zinc blende AlSb, molybdenum interstitial (Mo_i) by DD-RSH-CAM (remark: a lower state may be missing; spin-orbit coupling matters here, and is left out; less sure for a partly filled d or f shell; this method missed its lab check) → transition level ε(1+/0) measured from the VBM 0.59 eV, transition level ε(1+/0) measured down from the CBM 1.20 eV
cubic BP, tungsten interstitial (W_i) by DD-RSH-CAM (remark: a lower state may be missing; spin-orbit coupling matters here, and is left out; less sure for a partly filled d or f shell; a charge may not be stable; this method missed its lab check) → transition level ε(2+/1+) measured from the VBM 0.25 eV, transition level ε(2+/1+) measured down from the CBM 1.70 eV
substitutional Ag on the Pt site in freestanding 1T-PtS2 monolayer by rev-vdW-DF2 (remark: such values missed their lab check) → transition level ε(1+/0) measured from the VBM 0.12 eV, transition level ε(1+/0) measured down from the CBM 1.64 eV, CTL (+1/0) w.r.t. vacuum -6.44 eV, transition level ε(0/1-) measured from the VBM 1.32 eV, transition level ε(0/1-) measured down from the CBM 0.44 eV, CTL (0/-1) w.r.t. vacuum -5.24 eV
α-Si3N4 in P31c, Pt on Si's site, on the 6c site with 4 N neighbours at a mean 1.74 Å by HSE (remark: spin-orbit coupling matters here, and is left out; less sure for a partly filled d or f shell; the host's gap may be too narrow) → transition level ε(1+/0) measured from the VBM 1.26 eV, transition level ε(1+/0) measured down from the CBM 4.88 eV, transition level ε(0/1-) measured from the VBM 2.48 eV, transition level ε(0/1-) measured down from the CBM 3.65 eV, transition level ε(1-/2-) measured from the VBM 3.59 eV, transition level ε(1-/2-) measured down from the CBM 2.54 eV
rhombohedral Bi2Te3, fluorine interstitial (F_i) by r²SCAN+rVV10 with HSE06 band edges (remark: a lower state may be missing; spin-orbit coupling matters here, and is left out; this method missed its lab check) → transition level ε(1+/1-) measured from the VBM 0.21 eV, transition level ε(1+/1-) measured down from the CBM 0.64 eV
zinc blende Ge0.5Si0.5, indium dopant on a silicon site (In_Si) by HSE (remark: may be too deep; not checked against measurements) → transition level ε(0/1-) measured from the VBM 0.22 eV, transition level ε(0/1-) measured down from the CBM 0.87 eV
an adatom of W on free-standing monolayer 2H-WTe2 by HSE (remark: the defect holds the carrier little better than the perfect sheet does; the same atoms are lower as another defect; such values missed their lab check) → transition level ε(0/1-) measured from the VBM 1.70 eV, transition level ε(0/1-) measured down from the CBM -0.18 eV, CTL (0/-1) w.r.t. vacuum -3.29 eV
an adatom of H on free-standing monolayer PdSe2 (pentagonal) by dielectric-dependent range-separated hybrid r²SCAN (remark: such values missed their lab check) → transition level ε(1+/0) measured from the VBM 0.96 eV, transition level ε(1+/0) measured down from the CBM 1.84 eV, CTL (+1/0) w.r.t. vacuum -5.34 eV, transition level ε(0/1-) measured from the VBM 1.72 eV, transition level ε(0/1-) measured down from the CBM 1.09 eV, CTL (0/-1) w.r.t. vacuum -4.58 eV
interstitial O in amorphous In-Ga-Zn-O with an In:Ga:Zn atomic ratio of 5:1:6, at a site where it rests at charge 0 as a peroxide ion, with O bonded to Zn at 2.15 Å, In at 2.26 Å, Zn at 2.45 Å, and O bonded to Zn at 2.01 Å, In at 2.23 Å, Ga at 2.32 Å by r²SCAN (remark: a learned potential made the glass; not checked against measurements, and a related check on crystals missed; one site in one model) → transition level ε(0/2-) measured from the VBM 0.72 eV
Zn at the Ge site of monolayer GeS in its puckered, phosphorene-type phase (free-standing) by HSE (remark: the defect holds the carrier little better than the perfect sheet does; an unsure charge correction; such values missed their lab check) → transition level ε(1-/2-) measured from the VBM 2.71 eV, transition level ε(1-/2-) measured down from the CBM -0.26 eV, CTL (-1/-2) w.r.t. vacuum -2.88 eV
NH2 on Se's site in free-standing monolayer 2H-WSe2 by dielectric-dependent range-separated hybrid r²SCAN (remark: such values missed their lab check) → transition level ε(1+/0) measured from the VBM 1.49 eV, transition level ε(1+/0) measured down from the CBM 1.09 eV, CTL (+1/0) w.r.t. vacuum -4.28 eV, transition level ε(0/1-) measured from the VBM 2.37 eV, transition level ε(0/1-) measured down from the CBM 0.21 eV, CTL (0/-1) w.r.t. vacuum -3.40 eV
B-Nb2O5 in C2/c, P on Nb's site by HSE (remark: the carriers may be the host's own; a charge may not be stable; the host's gap is unsure) → transition level ε(4+/2+) measured from the VBM 1.36 eV, transition level ε(4+/2+) measured down from the CBM 2.81 eV
ordered GeSe0.75S0.25 in P-1, arsenic dopant on a sulfur site (As_S), alloy with an ordered atomic arrangement by DD-RSH-CAM (remark: may be too deep; this method missed its lab check) → transition level ε(0/1-) measured from the VBM 0.18 eV, transition level ε(0/1-) measured down from the CBM 1.23 eV
cubic SrTiO3 in Pm-3m, nitrogen dopant on an oxygen site (N_O) by DD-RSH-CAM (remark: this method missed its lab check) → transition level ε(3+/2+) measured from the VBM 1.67 eV, transition level ε(3+/2+) measured down from the CBM 2.59 eV, transition level ε(2+/1-) measured from the VBM 2.19 eV, transition level ε(2+/1-) measured down from the CBM 2.08 eV
tetragonal perovskite PbTiO3, ruthenium dopant on a lead site (Ru_Pb) by HSE (remark: less sure for a partly filled d or f shell; the host's gap is unsure) → transition level ε(1-/2-) measured from the VBM 2.34 eV, transition level ε(1-/2-) measured down from the CBM 0.81 eV
baddeleyite-type HfO2, hydrogen-carbon pair (H_i–C_O), O site, CN = 4 (Hf), d_avg = 2.20 Å, M = 1 μB (q = -2), 0 μB (q = -3) by r²SCAN (remark: one charge is never the lowest (negative U); the pair isn't bound at some charges; this method missed its lab check) → transition level ε(2-/3-) measured from the VBM 2.44 eV, transition level ε(2-/3-) measured down from the CBM 2.14 eV
N_Mo in free-standing monolayer MoSi2N4 by r²SCAN+rVV10 (remark: such values missed their lab check) → transition level ε(1+/0) measured from the VBM 0.05 eV, transition level ε(1+/0) measured down from the CBM 1.85 eV, CTL (+1/0) w.r.t. vacuum -5.42 eV, transition level ε(0/1-) measured from the VBM 1.06 eV, transition level ε(0/1-) measured down from the CBM 0.84 eV, CTL (0/-1) w.r.t. vacuum -4.41 eV
wurtzite ZnO in P63mc, Ga on Zn's site by r²SCAN with HSE06 band edges + a hydrogenic model with r²SCAN's band mass (remark: the host's gap may be too narrow; this method missed its lab check) → transition level ε(1+/0) measured from the VBM 2.51 eV, transition level ε(1+/0) measured down from the CBM 0.03 eV; vs experiment: ZnO (P63mc): defect level below the conduction band = 55 meV (for Ga, shallow donor), defect level below the conduction band = 55 meV (for Ga, donor)
4H-SiC in P63mc, Ag on Si's site, in its lowest form at each charge by r²SCAN (remark: not checked against measurements) → transition level ε(1+/0) measured from the VBM 0.20 eV, ∂(ε(+1/0) − E_VBM)/∂P 4 meV/GPa, pressure coefficient of E_C − ε(+1/0) -1 meV/GPa
P_Se in free-standing monolayer InSe by r²SCAN+rVV10+SOC (remark: such values missed their lab check) → transition level ε(1+/0) measured from the VBM 0.31 eV, transition level ε(1+/0) measured down from the CBM 1.74 eV, CTL (+1/0) w.r.t. vacuum -5.93 eV, transition level ε(0/1-) measured from the VBM 0.94 eV, transition level ε(0/1-) measured down from the CBM 1.11 eV, CTL (0/-1) w.r.t. vacuum -5.30 eV
vacancy of Mo in free-standing monolayer MoS2 (2H) under 2% biaxial compression by dielectric-dependent range-separated hybrid r²SCAN (remark: such values missed their lab check) → transition level ε(1-/2-) measured from the VBM 2.57 eV, transition level ε(1-/2-) measured down from the CBM 0.45 eV, CTL (-1/-2) w.r.t. vacuum -4.01 eV
ZnTe in F4̄3m, substitutional boron impurity at the zinc site by HSE (remark: spin-orbit coupling matters here, and is left out; this method missed its lab check) → transition level ε(1+/1-) measured from the VBM 1.80 eV, transition level ε(1+/1-) measured down from the CBM 0.52 eV
β-Ga2O3, lithium dopant on a gallium site (Li_Ga), Ga site, CN = 6 (O), d_avg = 2.00 Å, M = 1 μB (q = -1), 0 μB (q = -2), metastable at q = -1 by HISS (remark: this method missed its lab check) → transition level ε(1-/2-) measured from the VBM 1.94 eV, transition level ε(1-/2-) measured down from the CBM 3.45 eV
interstitial Al in amorphous CaMgSi2O6, mean over the most stable site of each cell by r²SCAN (remark: not checked against measurements; a learned potential made the glass; charge or spin leaves the guest in some cells) → transition level ε(1+/0) measured from the VBM 4.07 eV